{"formula": "tetragonal intermetallic Cr4FeAl5", "sg": "P4/mmm, No. 123", "xc": "r²SCAN", "DOS near EF (about ±0.2 eV) [states/eV per atom]": 0.458, "degree of spin polarisation around EF [%]": -60.81, "maximum site-projected spin moment [μ_B]": 2.824}
{"formula": "tetragonal manganese iron cobalt carbide Mn2FeCoC4", "sg": "I-4, No. 82", "case": "on the lattice of Mn2FeCoN4", "xc": "PBEsol", "DOS near EF (about ±0.2 eV) [states/eV per atom]": 0.417, "degree of spin polarisation around EF [%]": -92.25, "maximum site-projected spin moment [μ_B]": 0.632}